{"formula": "a single Ru adatom on Cu(111) with Ge in a quarter of its top layer", "xc": "transition-state theory on PBEsol with r2SCAN+rVV10's prefactor", "remark": "not checked against measurements; functionals disagree on its spin; the added element's arrangement is assumed; the prefactor is assumed, and may be tenfold off", "rate per path of the adatom exchange mechanism with a surface-layer atom at 25 °C [s⁻¹]": 4.3e+06, "rate per path of the adatom exchange mechanism with a surface-layer atom at 100 °C [s⁻¹]": 6.3e+07, "rate per path of the adatom exchange mechanism with a surface-layer atom at 250 °C [s⁻¹]": 1.4e+09, "rate per path of the adatom exchange mechanism with a surface-layer atom at 400 °C [s⁻¹]": 7.4e+09}